First-principles data

Q: What does DFT (r2SCAN) give for Ga2AsSb(110) with a Cu overlayer?
A: The interfacial energy is 0.963 J/m².

Task: estimate the DFT (r2SCAN) result for Ge(001) with an Ir overlayer.
Answer: interfacial energy 0.181 J/m²

Q: What does DFT (r2SCAN) give for GaP(110) with an Y3Si5 overlayer?
A: The interfacial energy is 0.517 J/m².

Q: What does DFT (r2SCAN) give for Ba on InAs(001)?
A: The interfacial energy is -3.28 J/m².

Task: estimate the DFT (r2SCAN) result for Ge(110) with a Ba overlayer.
Answer: interfacial energy -1.33 J/m²

Task: estimate the DFT (r2SCAN) result for InGaAs2(001) with a Na overlayer.
Answer: interfacial energy -0.749 J/m²

Task: estimate the DFT (r2SCAN) result for Ge(001) with a Rh overlayer.
Answer: interfacial energy -1.29 J/m²

Task: estimate the DFT (r2SCAN) result for ZnS(110) with a HfSi2 overlayer.
Answer: interfacial energy 0.241 J/m²

Q: What does DFT (r2SCAN) give for Au on AlP(001)?
A: The interfacial energy is 0.507 J/m².

Task: estimate the DFT (r2SCAN) result for Si(001) with a ScGe overlayer.
Answer: interfacial energy -0.120 J/m²

Q: What does DFT (r2SCAN) give for InGaAs2(110) with a PtSi overlayer?
A: The interfacial energy is 0.759 J/m².

Task: estimate the DFT (r2SCAN) result for ErSi on Si(110).
Answer: interfacial energy 0.963 J/m²

Task: estimate the DFT (r2SCAN) result for BeTe(110) with an Er3Si5 overlayer.
Answer: interfacial energy -0.0198 J/m²

Q: What does DFT (r2SCAN) give for Ge(110) with a Cu overlayer?
A: The interfacial energy is 0.967 J/m².

Q: What does DFT (r2SCAN) give for Lu on InGaAs2(001)?
A: The interfacial energy is -3.78 J/m².

Task: estimate the DFT (r2SCAN) result for Rh2Si on BeTe(110).
Answer: interfacial energy 1.07 J/m²